First-principles data

We ran BLYP on L21 FeRu₂Si and found that its electronic DOS in a window of about ±0.2 eV centered on the Fermi energy is 0.589 states/eV per atom, its mean magnitude of the group velocity on the Fermi surface is 3.433 10⁵ m/s, its spin polarisation in the vicinity of the Fermi level is 65.38 % and its largest on-site spin moment is 3.047 Bohr magnetons. When FeRu2Si (Fm-3m) is measured, the ordered moment is 3.7 μB (Heusler, L21/B2, for Fe, 4.2 K). We ran Stillinger-Weber (force field) on ordered ZnS₀.₅Te₀.₅ (space group #160) (ε_biax = -1.6% in the (0001) plane) and found that its total energy per atom referenced to zero strain is 8.554 meV per atom and its mean biaxial stress (tension positive) is -3.667 GPa. When Tl6FeO4 (space group P63mc) is calculated with PBE+U, the heat of formation is -0.88 eV atom⁻¹. We ran PBE on ordered In₀.₂₅Ga₀.₂₅Al₀.₅Sb (space group #1) (ordered, space group P1, 58% unlike pairs) and found that its effective mass of electrons is 0.04 m_0. When CsCl-type rubidium chloride (ε_biax = +2% in the (111) plane) is calculated with PBE, the lowest optical-branch frequency at the BZ center (negative for an imaginary mode) is 69.32 cm-1, the mean high-frequency relative permittivity is 2.558, the directionally averaged long-wavelength refractive index is 1.599 and the refractive index difference n_e − n_o is 0.006. In the lab, unstrained RbCl (Fm-3m) shows a refractive index of 1.472 (extrapolated to infinite wavelength). In the lab, unstrained RbCl (NaCl structure, Fm-3m) shows an electronic permittivity of 2.19 (square of refractive index). We ran r2SCAN+D3(BJ) on MgSe₃Ti (space group #99) and found that its heat of formation is -0.97 eV atom⁻¹. We ran SevenNet-l3i5+D3(BJ) (machine-learned potential) on F₂HfI₂ (space group #65) ([100] axis strained uniaxially by +0.8%) and found that its total energy per atom referenced to zero strain is 0.944 meV per atom and its stress along the uniaxial loading direction (positive for tension) is 1.210 GPa. We ran r2SCAN+rVV10 on FeO₆Pb₂Te (space group #225) and found that its magnetization M is 0.41 μB/atom. We ran LDA on CNa₆S (space group #187) and found that its heat of formation is 0.17 eV atom⁻¹. We ran GW (G0W0@PBE) on PbSeSnTe (space group #160) (at p = 3 GPa) (remark: doubtful: the step to a band edge, which was taken from another method's bands, may not hold here) and found that its calculated band-gap energy is 0.00 eV. When InNO4 (space group P3221) (-2% uniaxial strain along [11-20]) is calculated with SevenNet-0 (machine-learned potential), the total energy per atom referenced to zero strain is 0.394 meV per atom and the stress along the uniaxial loading direction (positive for tension) is -0.646 GPa. When Co₈IrRh (space group #156) (ε_biax = +0.75% in the (0001) plane) is calculated with PBE, the mean atomic volume is 11.9 Å3/atom.